Computed values

Q: What does ωB97M-V//ωB97X-D3(BJ) give for the gas-phase fragmentation of precursor ion Si(SiH3)F3⁺ to product ion SiF3⁺ and neutral SiH3 (remark: not checked against measurements)?
A: The E_diss at 0 K is 2.00 eV.